DFT results

At the v2-sregTM level, a (101)-oriented slab of AlTa2 (roughly 10 angstroms thick) shows an electron work function of 4.26 eV.
At the r2SCAN level, the (100) surface of LaNiO4Sr (No. 107) (5.7 Å thick) shows an electron work function of 3.98 eV.
According to PBEsol, the (110) surface of RhV2W (No. 123) (6.4 Å thick) has an electron work function of 4.77 eV.
According to HSE06, a (110) film of Pd3In2Sb (about 12 Å thick (on the ordered crystal's own axes)) has an electron work function of 4.45 eV.
At the vdW-DF2 level, the (010) surface of Pd5Se (No. 12) (10.8 Å thick) shows an electron work function of 5.41 eV.
According to PBEsol, the (100) surface of AlCu5Zn2 (No. 139) (5.6 Å thick) has an electron work function of 4.58 eV.
At the optB86b-vdW level, the (001) surface of Sn2HgBi2 (P-1) (17.2 Å film) shows an electron work function of 4.23 eV.
According to OFR2, the (110) surface of IrRhZnAl (F-43m) (8.4 Å film) has an electron work function of 4.76 eV.